First-principles data

Q: What does PBEsol give for ordered ZnS0.5Se0.5 [P3m1, #156] (under biaxial strain of +1% in the (0001) plane)?
A: The total energy per atom referenced to zero strain is 1.588 meV/atom and the average in-plane stress (tensile positive) is 1.368 GPa.